the reaction Ta(CH3NCH2)(N(CH3)2)* → Ta(N(CH3)2)* + CH3NCH2* on Al-terminated Al3Ta(110) was studied in r2SCAN+rVV10//rev-vdW-DF2 (remark: the same calculation in rev-vdW-DF2 missed its lab check; a much lower path may exist), where its activation energy (Ea) relative to the adsorbed reactant state equals 2.08 eV. Within r2SCAN + defect scattering theory, a Zn dopant on a Sc site (Zn_{Sc}) in Al3Sc (scandium trialuminide) [Pm-3m] (remark: not checked against measurements) is found to have a residual resistivity increase per at.% of defects, dilute limit of 19.7 μΩ cm per at.%. An O atom (bonded to 3 In; 3.42 Å from the defect) at interstitial H (charge +1; as a hydroxyl; nearest metals In at 2.5 Å, In at 2.6 Å, In at 2.7 Å, In at 2.8 Å and In at 3.0 Å) in amorphous In2O3 was studied in DFT (r2SCAN) (remark: not checked against measurements; a learned potential made the glass; without the cell's charged background, about 0.2 eV higher per unit of positive charge; with the core hole its sign may differ), where its initial-state O 1s core-level binding energy shift relative to the O average in the defect-free film equals -0.06 eV and its initial-state ΔBE(O 1s) vs. the same atom without the defect equals -0.10 eV. An O atom (bonded to 3 In and 1 Ga at 1.87 to 2.41 Å) in amorphous In-Ga-Zn-O (In:Ga:Zn = 4:1:1) (quenched sample no. 3, free of defects) was studied in LAK on r2SCAN geometries (remark: such values missed their lab check; a learned potential made the glass), where its ¹⁷O QCC (C_Q) equals 3.36 MHz.